First-principles data

Compound	Space group	System	Theory	Remark	Result
Th2S5	Pbcn	As on S's site, site 8d at 0.1 0.4 0.15, in the growth that favours it most	r2SCAN with HSE06 band edges	further charges may be stable	energy of formation for net charge +3 with the electron chemical potential at the VBM 0.62 eV; energy of formation for net charge +2 with the electron chemical potential at the VBM 1.22 eV; energy of formation for net charge +1 with the electron chemical potential at the VBM 1.59 eV; energy of formation for net charge 0 with the electron chemical potential at the VBM 2.03 eV; energy of formation for net charge -1 with the electron chemical potential at the VBM 2.64 eV
TaAg7S6	Pc	Cl substitutional on S (Cl_S), site 2a at 0.94 0.25 0.36, in the growth that favours it most	r2SCAN with HSE06 band edges	-	formation energy with the Fermi level at midgap 0.64 eV
NbTaCu6Se8	F-43m	Ti substitutional on Ta (Ti_Ta)	r2SCAN with HSE06 band edges	further charges may be stable	number of unpaired spins in charge state 0 1; number of unpaired spins in charge state -1 0.00
Al3Os2	I4/mmm	(103) surface, outermost layer Al, subsurface Os	r2SCAN	-	surface formation energy 2.60 J/m^2